Computed values

We ran HSE06 on missing N atom near the interface of a Si4O5N2 film on Si(001) (distance to interface 1 = 1.7 Å, in a-Si4O5N2, Si coordination number 3) (remark: one site in one model; a metastable level; a lower state of another sort isn't counted; not converged with the cell's size; this method missed its lab check; includes rebonding) and found that its mass-weighted displacement ΔQ between the charge states (0/-1) is 8.8 amu^½ Å.